DFT results

Q: What does r2SCAN with HSE06's shift give for amorphous Ge40Sb21Te39 (remark: a learned potential made the glass)?
A: The n(1550 nm) is 4.880.

Q: What does r2SCAN with HSE06's shift give for amorphous As38Sb23Te39 (remark: a learned potential made the glass)?
A: The n(1550 nm) is 4.843.